SiO2(101) (α-cristobalite, 4.9 OCH3/nm²), band of the O-C stretch of CH3 bonded to O (mixed with the Si-O stretch of O bonded to C and Si; 8 modes per cell), simulation cell of 1.6 nm² by rev-vdW-DF2 => mean length of the stretching bonds 1.433 Å